First-principles data

clean RuAl(110), surface Ru atom (bonded to 6 Al and 4 Ru, and to N of the adsorbate; 0.2 Å above the adsorbate-free surface's top heavy atom) beside reacted SiMe3(NHSiMe3) (split into C5H16NSi2 (on Ru) and CH3 (on Ru)), θ = 1.00 nm⁻² by r²SCAN+rVV10 (remark: other products may be lower) => shortest Ru-Al bond distance 2.57 angstrom, largest bonded Ru–Al distance 2.66 angstrom, smallest bond length d(Ru–Ru) 3.00 angstrom, Ru-Ru bond length (max) 3.08 angstrom, Ru–N bond length to the adsorbate 2.22 angstrom